Simulation summary

AuF₂ [#64] (ε_[001] = +2%, uniaxial) was studied in r2SCAN+D3(BJ), where its maximum first-shell F–neighbour separation r_max equals 2.088 Å and its mean strain normal to the load axis equals -0.765 %.

ScGe₂NbO₈ [#119] was studied in PBEsol (remark: without LO-TO splitting), where its highest Γ-point phonon frequency equals 897 cm^-1.

FePt₂Sb [#139] was studied in PBEsol, where its lowest zone-center optical phonon frequency (negative if imaginary) equals 44.25 cm^-1.

HfRuGa₅ [#123] was studied in r2SCAN, where its bulk resistivity at room temperature equals 24.1 μΩ-cm.

CuAu [#191] was studied in HSE06 (remark: without LO-TO splitting), where its highest Γ-point phonon frequency equals 230 cm^-1.

CaPtSn [#129] was studied in r2SCAN, where its D_calc equals 8.007 g/cc, its average distance from each atom to its closest neighbor equals 2.856 Å, its a-axis length equals 4.631 Å, its c lattice constant equals 6.844 Å and its avg. NN distance at the Pt site (4 neighbors) equals 2.731 Å.

Within PET-MAD-S 1.6 (machine-learned potential), Au₂Mg₃ [#166] is found to have a lowest zone-center optical phonon frequency (negative if imaginary) of 40.19 cm^-1.

Within LDA, Ca₂ZnAsSb [#36] is found to have an E_f of -0.94 eV atom⁻¹.

Mg2CdHgZnTe5 [Cm] was studied in r2SCAN, where its E_f equals -0.68 eV atom⁻¹.

Cd2InPN4 [Pmn21] was studied in MACE-MPA-0 (machine-learned potential), where its compression modulus equals 115 GPa.

SrPbSO₆ [#149] was studied in MACE-MPA-0+D3(BJ) (machine-learned potential) (remark: without LO-TO splitting), where its highest Γ-point phonon frequency equals 657 cm^-1.

Within PBEsol, Sc₂NbSi₂ [#127] (remark: without LO-TO splitting) is found to have a highest Γ-point phonon frequency of 404 cm^-1.